Relaxed structures from a DFT study of these cases:
- N on Si's site with added H near the interface of Si3N4 on Si(001)
- N on Si's site near the interface of Si3N4 on Si(001)

They can include metastable forms and reference structures, such as a clean host or a free molecule. Learned potentials proposed many of the starting structures, and made any amorphous part.

A periodic cell (H18N73Si162, charge -1), relaxed in r2SCAN:
253
Lattice="11.5491 0 0 0 11.5491 0 0.5542 0.4135 28.1478" pbc="T T T"
N 6.865 3.519 0.028
Si 6.567 8.938 0.039
N 11.402 5.019 0.098
N 6.558 10.626 0.122
H 0.108 5.981 0.289
N 4.041 3.922 0.466
N 4.158 0.209 0.574
Si 9.715 0.445 0.805
Si 9.921 4.543 0.979
Si 9.724 8.459 0.965
Si 2.482 3.448 1.149
Si 5.644 3.781 1.215
Si 2.548 11.504 1.238
Si 2.816 7.702 1.329
Si 5.646 11.395 1.415
Si 5.215 7.813 1.541
Si 9.965 2.35 2.224
Si 2.125 5.641 2.35
Si 9.768 6.371 2.376
Si 5.885 5.786 2.512
Si 9.633 10.182 2.489
Si 5.992 1.896 2.58
Si 2.161 9.613 2.578
Si 2.266 1.786 2.706
Si 5.717 9.652 2.931
Si 8.035 2.128 3.733
Si 0.178 6.018 3.705
Si 0.197 2.112 3.795
Si 7.875 6.015 3.774
Si 0.094 9.842 3.779
Si 3.966 5.739 3.893
Si 7.828 9.808 3.96
Si 4.143 1.895 4.06
Si 3.839 9.696 4.224
Si 7.926 4.043 5.125
Si 0.175 4.07 5.118
Si 0.158 0.183 5.202
Si 7.891 0.229 5.233
Si 0.154 7.876 5.155
Si 4.043 3.891 5.307
Si 3.944 7.661 5.33
Si 7.855 7.841 5.252
Si 4 0.083 5.498
Si 9.822 4.01 6.53
Si 9.803 0.127 6.614
Si 2.056 3.986 6.57
Si 6.016 3.986 6.568
Si 2.007 7.794 6.62
Si 5.933 7.787 6.605
Si 9.801 7.788 6.584
Si 6.009 0.138 6.69
Si 2.006 0.155 6.695
Si 9.803 2.101 7.93
Si 2.03 2.106 7.992
Si 5.971 2.098 7.986
Si 2.041 5.88 7.972
Si 5.966 5.881 7.971
Si 9.803 5.87 7.988
Si 2.051 9.714 7.977
Si 5.972 9.702 7.976
Si 9.798 9.707 7.963
Si 4 2.097 9.297
Si 7.899 2.09 9.331
Si 4.001 5.909 9.284
Si 4.011 9.7 9.288
Si 11.679 2.093 9.36
Si 11.72 5.85 9.385
Si 7.862 5.86 9.363
Si 7.879 9.671 9.353
Si 11.704 9.68 9.365
Si 4.008 11.652 10.563
Si 7.891 11.671 10.609
Si 11.698 11.667 10.63
Si 3.989 4.024 10.671
Si 4.006 7.787 10.705
Si 7.837 3.964 10.783
Si 11.732 3.964 10.805
Si 7.855 7.752 10.761
Si 11.727 7.754 10.769
Si 2.099 11.649 11.925
Si 5.937 11.659 11.892
Si 9.79 11.64 11.986
Si 5.835 3.948 12.115
Si 9.785 4.02 12.123
Si 5.899 7.75 12.12
Si 9.787 7.741 12.12
Si 2.122 7.763 12.143
Si 2.164 3.955 12.154
Si 5.586 1.924 13.335
Si 9.796 2.022 13.308
Si 2.126 9.793 13.346
Si 5.917 9.793 13.289
Si 2.423 1.92 13.36
Si 9.793 9.723 13.361
Si 2.152 5.846 13.609
Si 5.842 5.824 13.579
Si 9.787 5.886 13.616
N 4.011 1.636 14.175
Si 7.707 1.994 14.515
Si 0.314 1.997 14.579
Si 4.048 10.142 14.647
Si 7.84 9.726 14.654
Si 11.726 9.763 14.694
Si 7.781 5.833 14.935
Si 11.768 5.902 14.99
Si 4.004 5.775 15.144
Si 4.087 8.189 15.878
Si 7.829 11.708 15.913
Si 3.987 1.115 15.958
Si 11.649 11.715 16.003
Si 7.829 3.724 16.075
Si 11.758 3.771 16.097
Si 7.738 7.881 16.154
Si 11.849 7.977 16.243
Si 3.979 3.545 16.702
H 9.613 9.787 17.115
Si 2.029 0.346 17.325
Si 5.926 0.304 17.258
Si 9.68 0.681 17.255
Si 9.8 3.154 17.258
Si 9.735 8.298 17.29
Si 5.815 8.594 17.391
Si 2.398 8.718 17.359
Si 6.151 3.259 17.684
Si 1.83 3.34 17.777
N 5.807 10.251 18.009
N 2.186 10.328 18.185
N 6.291 1.578 18.458
N 1.593 1.669 18.481
N 2.795 7.483 18.543
N 5.648 7.53 18.768
N 9.819 4.015 18.857
H 6.455 6.937 18.932
H 11.596 7.236 18.913
H 6.33 10.257 18.888
N 6.673 4.383 18.966
N 1.343 4.573 18.967
Si 4.201 6.901 19.416
N 11.177 9.917 19.387
Si 9.951 11.169 19.369
N 4.043 5.173 19.475
Si 1.379 7.392 19.527
Si 9.866 8.728 19.595
Si 8.246 4.092 19.665
Si 1.299 10.206 19.723
Si 11.34 4.271 19.758
Si 0.775 1.388 20.037
N 8.797 10.086 20.112
N 10.669 0.873 20.231
Si 6.433 1.713 20.203
Si 5.393 4.351 20.198
Si 2.484 4.959 20.269
H 10.041 1.651 20.404
N 1.68 8.803 20.521
N 7.847 2.637 20.608
N 5.132 2.747 20.707
N 0.499 2.939 20.653
N 1.758 6.401 20.821
N 1.616 11.571 20.784
H 4.01 10.261 20.87
N 9.327 7.776 20.978
H 6.152 8.704 21.007
N 8.413 5.065 21.089
N 4.181 7.226 21.204
N 10.97 5.086 21.275
N 6.004 0.588 21.498
Si 2.602 7.787 21.518
H 6.533 5.827 21.642
Si 8.378 9.237 21.575
N 5.795 5.136 21.694
Si 9.615 6.167 21.678
N 6.647 9.254 21.71
N 3.088 4.417 21.819
N 4.003 10.419 21.88
Si 11.258 3.5 22.039
Si 8.315 3.602 21.987
Si 4.902 1.823 22.148
Si 4.291 5.745 22.216
Si 2.664 11.501 22.211
Si 5.718 10.596 22.279
N 3.187 1.602 22.357
N 9.796 2.788 22.383
H 11.599 8.771 22.468
Si 2.515 3.133 22.825
H 11.03 11.578 22.797
N 11.317 7.988 23.046
N 2.415 8.11 23.109
N 0.832 3.055 23.214
N 8.974 9.551 23.224
N 9.296 6.429 23.417
N 8.001 3.817 23.704
N 5.45 2.042 23.818
Si 9.825 8.096 23.821
N 2.108 10.863 23.799
N 10.899 11.531 23.807
N 8.231 0.953 23.86
Si 9.114 2.424 23.898
N 4.219 5.968 23.928
Si 1.116 7.449 23.924
N 6.064 10.831 23.997
N 1.364 5.807 24.098
H 4.435 7.929 24.239
Si 9.235 11.086 24.173
Si 2.678 9.272 24.31
Si 6.596 0.89 24.443
N 3.089 3.541 24.373
H 0.596 5.296 24.522
Si 8.398 5.333 24.473
Si 2.829 5.215 24.749
N 4.309 8.832 24.688
Si 11.995 2.753 24.834
Si 0.806 11.549 24.768
N 7.047 6.302 24.888
Si 5.498 5.644 25.02
N 10.288 2.515 25.068
Si 4.47 2.801 25.066
N 1.417 8.45 25.323
Si 5.567 9.776 25.277
N 1.299 1.493 25.533
N 10.107 8.4 25.549
N 5.244 4.141 25.793
N 11.954 4.09 25.903
N 8.815 10.836 25.852
N 9.119 4.887 26.009
N 11.891 10.722 26.143
N 6.584 1.008 26.191
Si 10.313 3.726 26.245
N 3.931 1.734 26.316
N 6.992 8.837 26.281
Si 11.671 9.043 26.254
Si 6.776 7.073 26.446
Si 8.828 9.223 26.35
N 2.819 5.338 26.494
N 4.757 10.581 26.515
N 5.2 6.518 26.579
Si 2.311 1.715 26.939
Si 5.042 0.634 27
H 4.046 10.036 26.983
Si 8.006 11.931 27.031
Si 4.448 5.06 27.075
Si 1.422 4.573 27.163
H 10.261 3.246 27.625
Si 8.586 5.075 27.679
N 7.796 6.576 27.692
Si 12.001 11.074 27.822
N 9.037 1.316 27.907
N 2.059 3.176 27.94
H 2.987 8.294 28.046
N 11.609 9.245 28.022
N 2.042 11.877 27.992
H 7.763 2.966 28.122
H 8.395 7.303 28.075
N 8.851 8.994 28.06
